Relaxed structures from a DFT study of the reaction B(C2H5)3(g) + H* → B(C2H5)2* + C2H6(g) (exchange with a surface group; the molecule's C atom bonds to the surface group's H atom, and the rest of the molecule stays on the surface) at a surface Ga atom on H-covered GaN(0001)

They can include metastable forms and reference structures, such as a clean host or a free molecule. Learned potentials proposed many of the starting structures, and made any amorphous part.

A slab (B4C6F9Ga48H33N48), relaxed in r2SCAN+rVV10 with the first 45 atoms held:
148
Lattice="11.0051 0 0 -5.5026 9.5307 0 0 0 30" pbc="T T F"
F 3.091 1.156 6
F 8.459 2.099 6
F -0.544 3.099 6
F -2.412 4.332 6
F 2.956 5.276 6
F 4.958 6.276 6
F 3.091 7.509 6
F -2.546 8.453 6
F -0.544 9.453 6
B 3.668 0 6.457
B -1.834 3.177 6.457
B 3.668 6.354 6.457
H 9.171 0 6.987
H 0.917 1.588 6.987
H 6.42 1.588 6.987
H 3.668 3.177 6.987
H 0.917 4.765 6.987
H 6.42 4.765 6.987
H -1.834 6.354 6.987
H -4.585 7.942 6.987
H 0.917 7.942 6.987
N 3.668 0 7.997
N 9.171 0 7.997
N 0.917 1.588 7.997
N 6.42 1.588 7.997
N -1.834 3.177 7.997
N 3.668 3.177 7.997
N 0.917 4.765 7.997
N 6.42 4.765 7.997
N -1.834 6.354 7.997
N 3.668 6.354 7.997
N -4.585 7.942 7.997
N 0.917 7.942 7.997
Ga 1.834 0 8.635
Ga 7.337 0 8.635
Ga -0.917 1.588 8.635
Ga 4.586 1.588 8.635
Ga 1.834 3.177 8.635
Ga 7.337 3.177 8.635
Ga -0.917 4.765 8.635
Ga 4.585 4.765 8.635
Ga -3.668 6.354 8.635
Ga 1.834 6.354 8.635
Ga -0.917 7.942 8.635
Ga 4.585 7.942 8.635
N -0.914 1.582 10.58
N 4.586 1.593 10.58
N 1.835 3.178 10.566
N 7.331 3.177 10.579
N -0.914 4.77 10.579
N 4.587 4.763 10.578
N -3.67 6.355 10.566
N 1.831 6.354 10.578
N -0.913 7.94 10.579
N 4.587 7.946 10.578
N -3.673 9.529 10.58
N 1.836 9.529 10.566
Ga 3.668 -0.001 11.224
Ga 0.92 1.59 11.224
Ga 6.42 1.585 11.222
Ga -1.834 3.176 11.218
Ga 3.669 3.18 11.228
Ga 0.92 4.767 11.228
Ga 6.418 4.767 11.227
Ga -1.836 6.356 11.221
Ga 3.668 6.355 11.225
Ga 0.92 7.941 11.229
Ga 6.416 7.941 11.231
Ga 3.669 9.527 11.23
N 0.925 1.595 13.16
N 6.422 1.578 13.157
N -1.834 3.175 13.179
N 3.665 3.183 13.165
N 0.924 4.764 13.165
N 6.42 4.772 13.162
N -1.842 6.357 13.156
N 3.668 6.355 13.182
N 0.925 7.943 13.166
N 6.414 7.937 13.169
N -1.835 9.529 13.189
N 3.665 9.524 13.168
Ga -0.9 1.564 13.794
Ga 4.599 1.613 13.799
Ga 7.308 3.174 13.791
Ga -0.905 4.791 13.789
Ga 4.594 4.758 13.818
Ga -3.669 6.356 13.849
Ga 1.823 6.353 13.824
Ga -0.9 7.917 13.803
Ga 4.589 7.951 13.832
Ga -3.698 9.529 13.804
Ga 1.837 3.179 13.851
Ga 1.834 9.529 13.852
N 7.314 3.165 15.746
N -0.917 4.789 15.742
N 1.809 0.001 15.767
N -0.895 1.574 15.75
N 4.598 1.607 15.759
N 1.84 3.18 15.766
N 4.601 4.755 15.767
N -3.668 6.358 15.759
N 1.817 6.35 15.777
N -0.904 7.92 15.764
N 4.588 7.955 15.792
N 1.834 9.53 15.764
Ga -1.834 3.176 16.023
Ga -1.834 9.529 16.037
Ga 3.667 6.347 16.196
Ga 9.15 0.014 16.506
Ga 0.932 1.614 16.517
Ga 6.432 1.566 16.514
Ga 3.658 3.183 16.497
Ga 0.91 4.745 16.496
Ga 6.442 4.778 16.494
Ga -1.861 6.352 16.514
Ga 6.43 7.921 16.52
Ga 0.931 7.959 16.517
H 3.729 3.191 18.049
H 6.484 4.724 18.036
H 0.817 4.756 18.04
H 9.18 0.106 18.05
H 0.92 1.595 18.067
H 6.402 1.602 18.064
H -1.822 6.342 18.062
H -4.573 7.94 18.072
H 0.913 7.944 18.068
H 2.75 5.887 18.376
H 4.567 6.168 18.365
C 3.664 6.003 18.981
H 3.306 8.133 19.385
H 3.177 1.88 19.846
H 1.8 4.003 19.785
B 3.898 4.735 19.92
C 3.494 7.207 19.926
H 6.06 5.226 20.149
H 5.675 3.527 20.296
C 2.67 3.903 20.442
H 4.396 7.349 20.525
C 5.321 4.533 20.562
H 2.654 7.043 20.604
C 2.919 2.425 20.758
H 2.034 1.947 21.182
H 2.377 4.416 21.375
H 3.742 2.287 21.46
C 5.31 4.663 22.096
H 5.003 5.665 22.403
H 6.302 4.483 22.514
H 4.62 3.958 22.561

A slab (B4C6F9Ga48H33N48), relaxed in r2SCAN+rVV10 with the first 45 atoms held:
148
Lattice="11.0051 0 0 -5.5026 9.5307 0 0 0 30" pbc="T T F"
F 3.091 1.156 6
F 8.459 2.099 6
F -0.544 3.099 6
F -2.412 4.332 6
F 2.956 5.276 6
F 4.958 6.276 6
F 3.091 7.509 6
F -2.546 8.453 6
F -0.544 9.453 6
B 3.668 0 6.457
B -1.834 3.177 6.457
B 3.668 6.354 6.457
H 9.171 0 6.987
H 0.917 1.588 6.987
H 6.42 1.588 6.987
H 3.668 3.177 6.987
H 0.917 4.765 6.987
H 6.42 4.765 6.987
H -1.834 6.354 6.987
H -4.585 7.942 6.987
H 0.917 7.942 6.987
N 3.668 0 7.997
N 9.171 0 7.997
N 0.917 1.588 7.997
N 6.42 1.588 7.997
N -1.834 3.177 7.997
N 3.668 3.177 7.997
N 0.917 4.765 7.997
N 6.42 4.765 7.997
N -1.834 6.354 7.997
N 3.668 6.354 7.997
N -4.585 7.942 7.997
N 0.917 7.942 7.997
Ga 1.834 0 8.635
Ga 7.337 0 8.635
Ga -0.917 1.588 8.635
Ga 4.586 1.588 8.635
Ga 1.834 3.177 8.635
Ga 7.337 3.177 8.635
Ga -0.917 4.765 8.635
Ga 4.585 4.765 8.635
Ga -3.668 6.354 8.635
Ga 1.834 6.354 8.635
Ga -0.917 7.942 8.635
Ga 4.585 7.942 8.635
N 4.586 1.593 10.58
N 10.09 1.583 10.58
N 1.835 3.178 10.566
N 7.331 3.178 10.579
N -0.914 4.77 10.579
N 4.587 4.763 10.578
N 1.831 6.354 10.578
N 7.334 6.355 10.567
N -0.913 7.939 10.58
N 4.587 7.945 10.578
N -3.673 9.528 10.58
N 1.835 9.529 10.566
Ga 3.668 -0.001 11.223
Ga 0.92 1.59 11.221
Ga 6.42 1.585 11.222
Ga -1.834 3.177 11.217
Ga 3.669 3.181 11.229
Ga 0.92 4.767 11.227
Ga 6.417 4.768 11.228
Ga -1.837 6.356 11.222
Ga 3.669 6.354 11.227
Ga 0.92 7.941 11.229
Ga 6.415 7.941 11.231
Ga 3.668 9.527 11.23
N 0.924 1.595 13.156
N 6.422 1.579 13.156
N -1.834 3.177 13.179
N 3.665 3.184 13.166
N 0.923 4.764 13.163
N 6.417 4.773 13.165
N -1.843 6.357 13.156
N 3.669 6.354 13.185
N 0.924 7.943 13.166
N 6.413 7.937 13.168
N -1.835 9.53 13.189
N 3.664 9.524 13.168
Ga -0.901 1.565 13.791
Ga 4.598 1.614 13.799
Ga 1.835 3.178 13.847
Ga 7.308 3.175 13.79
Ga -0.905 4.791 13.791
Ga 4.592 4.756 13.826
Ga -3.67 6.357 13.849
Ga 1.823 6.353 13.824
Ga -0.9 7.917 13.802
Ga 4.589 7.952 13.833
Ga -3.699 9.529 13.802
Ga 1.834 9.529 13.851
N -0.896 1.575 15.745
N 7.315 3.167 15.745
N -0.916 4.79 15.746
N 1.809 0.001 15.763
N 7.335 0 15.763
N 4.598 1.607 15.758
N 1.835 3.178 15.758
N 4.598 4.751 15.782
N -3.669 6.36 15.758
N 1.817 6.35 15.775
N -0.905 7.921 15.763
N 4.587 7.956 15.795
Ga -1.834 3.177 16.022
Ga -1.835 9.529 16.034
Ga 3.666 6.348 16.198
Ga 9.149 0.017 16.503
Ga 0.93 1.614 16.513
Ga 6.432 1.567 16.511
Ga 3.646 3.175 16.503
Ga 0.914 4.743 16.497
Ga 6.444 4.779 16.496
Ga -1.862 6.354 16.514
Ga -4.574 7.924 16.521
Ga 0.93 7.959 16.516
H 9.179 0.127 18.045
H 0.849 4.746 18.042
H 6.511 4.734 18.038
H 0.913 1.59 18.062
H 6.408 1.612 18.061
H 3.66 3.146 18.056
H -1.826 6.35 18.062
H 0.915 7.941 18.066
H -4.563 7.95 18.072
H 2.859 5.932 18.314
H 4.67 6.182 18.486
C 3.712 6.047 19.011
H 3.447 8.201 19.364
H 5.486 3.629 19.667
C 3.433 7.263 19.916
B 3.737 4.799 20
H 1.506 4.755 20.143
H 6.349 5.98 20.071
H 2.297 3.211 20.374
H 2.456 7.166 20.39
C 5.108 4.23 20.508
C 2.379 4.283 20.603
H 4.189 7.333 20.701
C 6.182 5.261 20.877
H 7.141 4.782 21.084
H 4.972 3.522 21.332
H 5.899 5.825 21.768
C 2.315 4.458 22.13
H 2.367 5.513 22.411
H 1.383 4.06 22.536
H 3.139 3.947 22.629

A slab (B4C6F9Ga48H33N48), relaxed in r2SCAN+rVV10 with the first 45 atoms held:
148
Lattice="11.0051 0 0 -5.5026 9.5307 0 0 0 30" pbc="T T F"
F 3.091 1.156 6
F 8.459 2.099 6
F -0.544 3.099 6
F -2.412 4.332 6
F 2.956 5.276 6
F 4.958 6.276 6
F 3.091 7.509 6
F -2.546 8.453 6
F -0.544 9.453 6
B 3.668 0 6.457
B -1.834 3.177 6.457
B 3.668 6.354 6.457
H 9.171 0 6.987
H 0.917 1.588 6.987
H 6.42 1.588 6.987
H 3.668 3.177 6.987
H 0.917 4.765 6.987
H 6.42 4.765 6.987
H -1.834 6.354 6.987
H -4.585 7.942 6.987
H 0.917 7.942 6.987
N 3.668 0 7.997
N 9.171 0 7.997
N 0.917 1.588 7.997
N 6.42 1.588 7.997
N -1.834 3.177 7.997
N 3.668 3.177 7.997
N 0.917 4.765 7.997
N 6.42 4.765 7.997
N -1.834 6.354 7.997
N 3.668 6.354 7.997
N -4.585 7.942 7.997
N 0.917 7.942 7.997
Ga 1.834 0 8.635
Ga 7.337 0 8.635
Ga -0.917 1.588 8.635
Ga 4.586 1.588 8.635
Ga 1.834 3.177 8.635
Ga 7.337 3.177 8.635
Ga -0.917 4.765 8.635
Ga 4.585 4.765 8.635
Ga -3.668 6.354 8.635
Ga 1.834 6.354 8.635
Ga -0.917 7.942 8.635
Ga 4.585 7.942 8.635
N -0.915 1.584 10.58
N 4.587 1.592 10.58
N 1.834 3.178 10.566
N 7.332 3.177 10.579
N -0.914 4.769 10.58
N 4.587 4.762 10.578
N -3.669 6.355 10.566
N 1.83 6.353 10.578
N -0.914 7.939 10.58
N 4.587 7.946 10.578
N -3.673 9.529 10.58
N 1.835 9.529 10.566
Ga 3.668 0 11.223
Ga 0.919 1.59 11.225
Ga 6.42 1.586 11.223
Ga -1.834 3.177 11.221
Ga 3.668 3.179 11.227
Ga 0.919 4.766 11.228
Ga 6.419 4.767 11.226
Ga -1.836 6.354 11.223
Ga 3.668 6.355 11.225
Ga 0.919 7.941 11.228
Ga 6.417 7.941 11.229
Ga 3.668 9.528 11.228
N 3.667 -0.001 13.188
N 0.922 1.595 13.161
N 6.423 1.581 13.159
N -1.834 3.176 13.185
N 3.663 3.18 13.162
N 0.923 4.763 13.165
N 6.421 4.772 13.161
N -1.842 6.354 13.159
N 3.667 6.355 13.182
N 0.923 7.944 13.165
N 6.417 7.936 13.166
N 3.664 9.526 13.165
Ga -0.902 1.563 13.799
Ga 4.599 1.613 13.799
Ga 7.308 3.177 13.797
Ga -0.903 4.79 13.798
Ga 4.594 4.753 13.811
Ga 1.819 6.354 13.821
Ga -0.902 7.917 13.801
Ga 4.592 7.955 13.823
Ga -3.698 9.529 13.804
Ga 1.836 3.178 13.852
Ga 7.335 6.354 13.851
Ga 1.835 9.529 13.852
N 1.809 0.001 15.765
N 7.337 -0.001 15.762
N -0.9 1.571 15.757
N 4.6 1.605 15.76
N 1.838 3.178 15.765
N 7.313 3.172 15.755
N 4.598 4.749 15.757
N -0.91 4.787 15.755
N -3.67 6.355 15.762
N 1.814 6.354 15.775
N -0.908 7.919 15.76
N 4.592 7.958 15.779
Ga -1.835 3.177 16.031
Ga -1.835 9.528 16.035
Ga 3.668 6.352 16.157
Ga 9.149 0.007 16.51
Ga 0.931 1.612 16.518
Ga 6.434 1.565 16.516
Ga 3.655 3.176 16.5
Ga 0.922 4.746 16.509
Ga 6.431 4.781 16.502
Ga -1.861 6.353 16.515
Ga 6.429 7.921 16.518
Ga 0.926 7.963 16.515
H 6.432 4.737 18.049
H 9.174 0.052 18.06
H 0.915 1.59 18.067
H 6.416 1.597 18.064
H 3.71 3.177 18.056
H 0.869 4.751 18.057
H 3.588 5.613 18.107
H -1.827 6.35 18.064
H -4.58 7.946 18.069
H 0.884 7.964 18.063
H 3.877 7.339 18.622
C 3.559 6.343 18.946
H 2.507 6.399 19.224
H 5.508 5.935 19.777
H 2.052 4.165 19.895
C 4.46 5.785 20.049
H 2.761 1.736 20.116
H 6.295 3.623 20.343
B 4.176 4.289 20.492
C 2.692 3.82 20.717
H 5.185 2.318 20.763
C 5.388 3.383 20.906
H 4.297 6.407 20.943
C 2.447 2.335 20.974
H 1.392 2.119 21.152
H 2.334 4.41 21.579
H 3.009 1.978 21.84
C 5.653 3.639 22.407
H 5.914 4.683 22.594
H 6.479 3.025 22.771
H 4.776 3.404 23.014

A slab (B4C4F9Ga48H27N48), relaxed in r2SCAN+rVV10 with the first 45 atoms held:
140
Lattice="11.0051 0 0 -5.5026 9.5307 0 0 0 30" pbc="T T F"
F 3.091 1.156 6
F 8.459 2.099 6
F -0.544 3.099 6
F -2.412 4.332 6
F 2.956 5.276 6
F 4.958 6.276 6
F 3.091 7.509 6
F -2.546 8.453 6
F -0.544 9.453 6
B 3.668 0 6.457
B -1.834 3.177 6.457
B 3.668 6.354 6.457
H 9.171 0 6.987
H 0.917 1.588 6.987
H 6.42 1.588 6.987
H 3.668 3.177 6.987
H 0.917 4.765 6.987
H 6.42 4.765 6.987
H -1.834 6.354 6.987
H -4.585 7.942 6.987
H 0.917 7.942 6.987
N 3.668 0 7.997
N 9.171 0 7.997
N 0.917 1.588 7.997
N 6.42 1.588 7.997
N -1.834 3.177 7.997
N 3.668 3.177 7.997
N 0.917 4.765 7.997
N 6.42 4.765 7.997
N -1.834 6.354 7.997
N 3.668 6.354 7.997
N -4.585 7.942 7.997
N 0.917 7.942 7.997
Ga 1.834 0 8.635
Ga 7.337 0 8.635
Ga -0.917 1.588 8.635
Ga 4.586 1.588 8.635
Ga 1.834 3.177 8.635
Ga 7.337 3.177 8.635
Ga -0.917 4.765 8.635
Ga 4.585 4.765 8.635
Ga -3.668 6.354 8.635
Ga 1.834 6.354 8.635
Ga -0.917 7.942 8.635
Ga 4.585 7.942 8.635
N 1.831 0.002 10.581
N 7.336 0.001 10.565
N -0.912 1.585 10.579
N 4.586 1.595 10.58
N 1.836 3.177 10.567
N 7.33 3.177 10.58
N -0.912 4.769 10.579
N 4.586 4.759 10.58
N 1.831 6.351 10.581
N 7.335 6.352 10.565
N -0.916 7.941 10.577
N 4.587 7.943 10.578
Ga 3.67 0.003 11.227
Ga 0.921 1.593 11.231
Ga 6.416 1.588 11.228
Ga -1.835 3.177 11.219
Ga 3.666 3.177 11.236
Ga 0.921 4.761 11.231
Ga 6.416 4.766 11.229
Ga 3.671 6.35 11.227
Ga -1.835 6.355 11.22
Ga -4.585 7.943 11.221
Ga 0.917 7.942 11.22
Ga 3.668 9.53 11.219
N 3.672 0.005 13.192
N 0.925 1.6 13.169
N 6.417 1.584 13.164
N 3.659 3.176 13.175
N 9.168 3.177 13.18
N 0.925 4.754 13.169
N 6.415 4.772 13.166
N 3.673 6.347 13.193
N -1.84 6.356 13.153
N -4.582 7.94 13.155
N 0.919 7.945 13.152
N 3.664 9.528 13.151
Ga 1.809 0 13.8
Ga 4.597 1.619 13.83
Ga 10.1 1.564 13.793
Ga 7.308 3.178 13.798
Ga 4.595 4.732 13.834
Ga -0.905 4.789 13.794
Ga -3.668 6.357 13.842
Ga 1.809 6.356 13.798
Ga -0.903 7.92 13.801
Ga 4.601 7.964 13.801
Ga 1.836 9.526 13.836
Ga 1.841 3.177 13.89
N 10.089 1.566 15.746
N -0.914 4.788 15.749
N -3.665 6.364 15.746
N 1.841 9.519 15.738
N 4.597 1.615 15.799
N 1.838 3.179 15.811
N 7.31 3.181 15.757
N 4.589 4.731 15.805
N 1.814 6.361 15.751
N -0.903 7.921 15.759
N 4.601 7.962 15.758
N -3.689 9.529 15.755
Ga 3.671 0 16.041
Ga 9.168 3.177 16.026
Ga 3.67 6.352 16.039
Ga 0.915 1.598 16.504
Ga 6.448 1.555 16.494
Ga 0.918 4.762 16.502
Ga 6.44 4.8 16.504
Ga -1.861 6.356 16.509
Ga -4.57 7.922 16.511
Ga 0.932 7.966 16.507
Ga 3.642 9.528 16.506
Ga 3.641 3.167 16.691
H 0.82 1.476 18.039
H 6.546 1.511 18.032
H 6.499 4.846 18.047
H 0.834 4.913 18.038
H -1.835 6.359 18.057
H -4.581 7.943 18.059
H 0.92 7.954 18.057
H 3.667 9.524 18.054
B 3.667 3.137 18.859
H 5.91 3.158 19.125
H 1.444 3.334 19.121
H 4.962 0.843 19.722
C 4.992 3.038 19.694
C 2.339 3.094 19.689
H 2.238 2.012 19.897
C 5.036 1.678 20.425
H 4.992 3.836 20.448
H 2.429 4.932 20.851
H 5.98 1.558 20.959
C 2.322 3.858 21.019
H 4.222 1.577 21.144
H 1.378 3.704 21.546
H 3.127 3.549 21.686
